According to DFT-r2SCAN, La$_{4}$SbS$_{3}$ [Pmmm, no. 47] has a lattice parameter a of 4.283 Å, a b-axis lattice constant of 6.096 Å, a unit-cell parameter c of 8.577 Å, a volumetric mass density of 5.735 g/cm^3, an avg. NN distance r$_{NN}$ of 2.984 Å and an average distance d$_{avg}$ from S to the 6 nearest atoms of 3.013 Å.
According to DFT-r2SCAN, Zn$_{2}$GaPN$_{4}$ (100) [I-4, no. 82] (6.7 Å slab) (remark: doubtful: the cell's symmetry or starting geometry may have kept it from a lower structure) has an IP of 6.16 eV.
At the DFT-HSE06 level, Mg substituting for Ti in rhombohedral BaTiO3 [R3m] (1 in 7) shows a theoretical largest E$_{g}$ near the Fermi energy of 3.427 eV, a theoretical energy of the lowest unoccupied state relative to the highest occupied state of 0.000 eV, a net spin magnetisation per cell of 2 Bohr magnetons and a largest atomic spin magnetic moment of 0.142 Bohr magnetons. Measurements on BaTiO3 (P4mm) find a band gap of 3.2 eV (undoped).
At the optPBE-vdW level, a nickel-for-iridium substitution in FeIr$_{4}$Co$_{3}$ [C2/m, no. 12] (substitution level 1/16) (remark: doubtful: it includes the strain energy of another functional's geometry) shows a substitution energy E$_{sub}$ of 0.31 eV.
At the DFT-HSE06 level, tin disulfide (SnS$_{2}$) [R-3m, no. 166] shows a theoretical largest E$_{g}$ near the Fermi energy of 2.257 eV and a theoretical energy of the lowest unoccupied state relative to the highest occupied state of 2.257 eV. Experimentally, SnS2 (P-3m1) has a band gap of 2.22 eV (single crystal, n-type, grown by chlorine vapor transport).
At the mTASK level, RbBr$_{2}$Cl (010) [Cm, no. 8] (5.1 Å slab) shows a theoretical energy band gap of 3.49 eV.
At the DFT-HSE06 level, Y3Ni6Al2 [Im-3m] shows an electronic density of states near the Fermi level (within about 0.4 eV) of 0.422 states/eV per atom.
At the DFT-HSE06 level, Pb5Se3Te2 [Immm] shows a theoretical E$_{g}$ (direct) of 0.793 eV.
At the DFT-r2SCAN level, MgSc$_{4}$PdCu$_{2}$ (11-20) [R-3m, no. 166] (4.7 Å slab) shows an avg. NN distance r$_{NN}$ of 2.626 Å, a distance between the top and bottom atomic planes of the slab of 3.097 Å and a shortest interatomic contact of 2.514 Å.
At the optB86b-vdW level, TiTaNbRu$_{3}$ [P4mm, no. 99] shows an electronic density of states near the Fermi level (within about 0.4 eV) of 0.763 states/eV per atom.
At the DFT-HSE06 level, VNbO$_{4}$ (110) [C2/m, no. 12] (3.7 Å slab) shows a surface energy per unit area of 0.67 J/m^2.
According to PBEsol+DMFT, ZrCo$_{5}$ [F-43m, no. 216] has a highest long-lived on-site d-electron moment in the paramagnetic (PM) phase of 1.527 Bohr magnetons and a max. instantaneous d moment of 1.827 Bohr magnetons.
At the HSE12+SOC level, PdPtNi$_{4}$B$_{2}$ [Amm2, no. 38] (remark: doubtful: it relaxed to a cell whose proportions differ from the given one's by over 8%) shows a theoretical energy band gap of 0.00 eV.
At the DFT-r2SCAN level, a neutral cobalt-on-zirconium antisite defect in Hf$_{2}$Zr$_{2}$Co$_{2}$In$_{5}$ [P2/m, no. 10] (calculated in a cell of 33 atoms) (remark: doubtful) shows a greatest distance moved by any host atom of 0.184 Å.
At the DFT-HSE06 level, a neutral P-on-Sb antisite (site 1 of 3) in In3Ga3PSb5 [Pmm2] (24-atom cell, from the pure elements) (remark: doubtful: it includes the strain energy of another functional's geometry) shows a formation energy of -0.15 eV.
According to DFT-r2SCAN, InAl$_{2}$Ga$_{2}$P$_{3}$As$_{2}$ [Cm, no. 8] has an average volume per atom of 22.3 Å³ per atom.
According to DFT-HSE06, P substituting for S (next to 1 Mo and 2 Nb) in a sheet of NbMoS2Se2 (1 in 12) (remark: doubtful) has a WF of 5.73 eV.
According to DFT-r2SCAN, the (100) surface of BaZn2Si2 [I4/mmm] (6.7 Å film) has an electronic density of states near the Fermi level (within about 0.2 eV) of 0.310 states/eV per atom.
According to r2SCAN+D3(BJ), the (100) surface of Li5CuO4 [P-1] (9.9 Å film) has an IP of 4.47 eV.
According to SevenNet-0 (machine-learned potential), a neutral Pb vacancy (site 1 of 2) in Pb4SnS5 [C2/m] (30-atom cell, from the pure elements) (remark: doubtful: it includes the strain energy of another functional's geometry) has a formation energy of 1.25 eV.
At the vdW-DF level, a neutral lanthanum monovacancy (6-fold site) in La$_{4}$N$_{2}$O$_{3}$ [C2/m, no. 12] (calculated in a cell of 45 atoms) shows a net spin magnetisation per cell of 3 Bohr magnetons and a largest atomic spin magnetic moment of 0.948 Bohr magnetons.
According to SCAN+rVV10, IrCoGe$_{2}$ (110) [Fm-3m, no. 225] (8.5 Å slab) has a WF of 4.86 eV.
At the DFT-r2SCAN level, a neutral nitrogen monovacancy in TiTaAlN [P-6m2, no. 187] (calculated in a cell of 32 atoms) shows an average outward relaxation of the first-neighbor shell around the defect of 0.009 Å and a greatest distance moved by any host atom of 0.036 Å.
According to PET-OMAD-S (machine-learned potential), Cs$_{2}$KRbTe$_{4}$Se$_{2}$ [Cm, no. 8] (remark: doubtful: it relaxed to a cell whose proportions differ from the given one's by over 8%) has an incompressibility of 15 GPa.